Computed values

compound, symmetry, functional, result
monoclinic K2ScF5, C2/m, r²SCAN, avg. Bader vol. (K) 19.0 Å3; avg. Bader vol. (Sc) 8.1 Å3; avg. Bader vol. (F) 15.9 Å3
Mg54Ag17, Immm, r²SCAN, avg. Bader vol. (Mg) 10.0 Å3; avg. Bader vol. (Ag) 53.3 Å3
orthorhombic Ti5Sn2Sb, Pbam, r²SCAN, avg. Bader vol. (Ti) 13.3 Å3; avg. Bader vol. (Sn) 27.7 Å3; avg. Bader vol. (Sb) 27.8 Å3
tetragonal YTa4C4, I4/m, r²SCAN, avg. Bader vol. (Y) 13.7 Å3; avg. Bader vol. (Ta) 13.7 Å3; avg. Bader vol. (C) 12.5 Å3
cubic AgPd2Te4, Fd-3m, r2SCAN+rVV10, avg. Bader vol. (Ag) 25.3 Å3; avg. Bader vol. (Pd) 18.1 Å3; avg. Bader vol. (Te) 30.9 Å3
BaZnP, C2/m, r2SCAN+rVV10, avg. Bader vol. (Ba) 28.3 Å3; avg. Bader vol. (Zn) 19.8 Å3; avg. Bader vol. (P) 33.6 Å3
C12H8CaN2O6, P21/c, r2SCAN+rVV10, avg. Bader vol. (Ca) 12.0 Å3; avg. Bader vol. (C) 9.1 Å3; avg. Bader vol. (O) 16.7 Å3; avg. Bader vol. (N) 9.0 Å3; avg. Bader vol. (H) 5.3 Å3
orthorhombic Y3Mg9Rh2, Immm, r²SCAN, avg. Bader vol. (Y) 21.2 Å3; avg. Bader vol. (Mg) 14.9 Å3; avg. Bader vol. (Rh) 55.1 Å3